According to r2SCAN meta-GGA, tetragonal NaIr5Zn2Al2As [#129] has a ρ_calc of 12.46 g/cm3, an energy relative to the most stable decomposition products of 29 meV atom⁻¹, an atomisation energy per atom of 5.11 eV per atom and a total DOS at the Fermi energy of 0.28 per eV per atom.
According to HSEsol, NaCu15Ga16Te32 [P-4] has a ρ_calc of 5.93 g/cm3 and an energy relative to the most stable decomposition products of 8 meV atom⁻¹.